| Compound | Space group | System | Functional | Remark | Result |
|---|---|---|---|---|---|
| Hg2Ca | P6/mmm | r2SCAN structure | r2SCAN+SOC + Boltzmann transport with a constant mean free path | not checked against measurements | transverse orbital magnetoresistance Δρ/ρ (averaged over three axes, with field times mean free path at 100 T nm) 1.3 %; transverse orbital magnetoresistance Δρ/ρ (averaged over three axes, with field times mean free path at 1000 T nm) 30 %; longitudinal orbital magnetoresistance Δρ/ρ (averaged over three axes, with field times mean free path at 100 T nm) 0.44 %; longitudinal orbital magnetoresistance Δρ/ρ (averaged over three axes, with field times mean free path at 1000 T nm) 10 % |
| hexagonal La2O3 | P-3m1 | Si–vacancy defect pair (Si_La–V_O), in its lowest form at each charge | DD-r2SCAN | not checked against measurements | transition level above valence band (+3/+2) 4.09 eV; pressure coefficient of the transition level's height above the valence band (+3/+2) -5 meV/GPa; pressure coefficient of the transition level's depth below the conduction band (+3/+2) 8 meV/GPa |
| amorphous In-Ga-Zn oxide (In:Ga:Zn = 1:2:1) | - | O atom (bonded to 1 In, 2 Ga and 1 Zn; 2.88 Å from the defect) at an O vacancy holding one H (charge +1; as H on metal; the missing O was bonded to 1 In, 2 Ga and 1 Zn; nearest metals Ga at 1.8 Å, Ga at 2.1 Å, In at 2.2 Å, Zn at 2.4 Å and Zn at 3.6 Å) | r²SCAN | not checked against measurements; a learned potential made the glass; without the cell's charged background, about 0.2 eV higher per unit of positive charge; with the core hole its sign may differ | initial-state O 1s binding-energy shift (relative to its element's mean in the defect-free film) 0.33 eV; initial-state O 1s binding-energy shift (relative to the same atom without the defect) -0.09 eV |
| Ta | Im-3m | jump of one solute Fe atom into a neighboring Ta vacancy, 2.86 Å jump with fractional vector 0.5, 0.5, 0.5 | PBEsol + a wind-force scattering model | the same calculation in r2SCAN missed its lab check; its sign is often wrong in transition metals | electron-wind coefficient K, the wind's effective charge times the resistivity (negative if pushed along the electron flow) (current along the jump) 92 μΩ cm |